DFT results

1. interstitial O in a-InGaZnO₄ at a reduced density of 5.24 g/cm³, at a site where it rests at charge 0 as a peroxide ion, with O bonded to Ga at 1.86 Å, In at 2.18 Å, and O bonded to Zn at 2.02 Å, In at 2.18 Å, Fermi level at the conduction band minimum, against ½O2: DD-PBE0 (remark: a learned potential made the glass; not checked against measurements, and a related check on crystals missed; one site in one model) formation energy (charge 0) 0.82 eV, formation energy (charge -2) -1.97 eV